crystal	system	functional	remark	shortest bond from adsorbate W to surface N [Å]	shortest bond from adsorbate F to surface Si [Å]
WF6 adsorbed on bare β-Si3N4(0001)	coverage 0.67 per nm², reacted: split into WF4 (on N and Si) and 2 × F (on Si), 2 W-F bonds opened	r²SCAN+rVV10	the surface is metastable, as it has a lower form	1.72	1.58